[r2SCAN meta-GGA] Co2NiAl3 (space group #156) (remark: doubtful): bulk modulus = 139 GPa
[DFT (PBEsol)] Cs3Al2GaBi3H3 (space group R3): bulk modulus = 24 GPa
[DFT (PBEsol)] full-Heusler TiFe2Si: bulk modulus = 251 GPa
[MACE-MPA-0 (machine-learned potential)] ScZn2Ga (space group #123): bulk modulus = 88 GPa
[PET-OMat-S (machine-learned potential)] Zr4NiS8 (space group #12): bulk modulus = 53 GPa
[DFT (PBEsol)] TiV2NiSi2 (space group #166): bulk modulus = 144 GPa
[MACE-MPA-0+D3(BJ) (machine-learned potential)] ZrPbO4 (space group #109): bulk modulus = 156 GPa
[DFT (PBEsol)] Mg2CdHgTe3Se (space group #1): bulk modulus = 41 GPa